## manganese tungstate [P2/c], Nb dopant on a W site (NbW), 1 in 4
LAK results
net magnetic moment of the simulation cell (spin only): 19 μB
largest atomic spin magnetic moment: 4.305 μB

## MnZnSe2 [R3m], neutral Zn vacancy defect (VZn), 28-atom cell
GGA-PBE results
remark: not the ground state
net magnetic moment of the simulation cell (spin only): 33 μB
largest atomic spin magnetic moment: 4.540 μB

## Ti2Pt2GeSi [P-4m2], neutral Pt-on-Ge antisite (PtGe), under -0.75% of biaxial strain in the (001) plane, 48-atom cell
LDA results
remark: doubtful: the moment doesn't fit the electron count, so bands are partly filled on this k-mesh
net magnetic moment of the simulation cell (spin only): 1.782 μB
largest atomic spin magnetic moment: 0.194 μB

## Cd3SSe2 [Cm], neutral Cd vacancy defect (VCd) (site 6 of 6), 36-atom cell
r2SCAN+D4 results
remark: doubtful: the moment doesn't fit the electron count, so bands are partly filled on this k-mesh
net magnetic moment of the simulation cell (spin only): 1.244 μB
largest atomic spin magnetic moment: 0.264 μB

## ordered Hf0.5Zr0.5O2 [P-4m2], N dopant on an O site (NO) (10-fold site), 12.5% N
GGA-PBE results
net magnetic moment of the simulation cell (spin only): 1 μB
largest atomic spin magnetic moment: 0.613 μB

## TiO2 [Imma], N substituting for O (site 1 of 2), under +3% of biaxial strain in the (100) plane, 12.5% N
LDA+U results
net magnetic moment of the simulation cell (spin only): 1 μB
largest atomic spin magnetic moment: 0.513 μB

## HfO2 [Pca21], P substituting for O (3-fold site), 1 in 16
optB88-vdW results
net magnetic moment of the simulation cell (spin only): 1 μB
largest atomic spin magnetic moment: 0.527 μB

## spinel magnesium orthosilicate, neutral F at an interstitial site (F_i), 28-atom cell
GGA-PBEsol results
net magnetic moment of the simulation cell (spin only): 1 μB
largest atomic spin magnetic moment: 0.532 μB

## calcium plumbate [Pbam], neutral Ca vacancy defect (VCa), 28-atom cell
SCAN results
net magnetic moment of the simulation cell (spin only): 2 μB
largest atomic spin magnetic moment: 0.590 μB

## InFe3O6 [R3], Mg dopant on an In site (MgIn), 1 in 4
GGA-PBE results
net magnetic moment of the simulation cell (spin only): 19 μB
largest atomic spin magnetic moment: 3.652 μB

## Nb2HfO6 [P42/mnm], neutral Nb vacancy, 36-atom cell
GGA-PBEsol results
remark: doubtful
net magnetic moment of the simulation cell (spin only): 0.027 μB
largest atomic spin magnetic moment: 0.009 μB

## WSSe, Bi dopant on a Se site (BiSe) in a sheet, 25% Bi
MS2 results
remark: doubtful: the moment doesn't fit the electron count, so bands are partly filled on this k-mesh
net magnetic moment of the simulation cell (spin only): 0.770 μB
largest atomic spin magnetic moment: 0.083 μB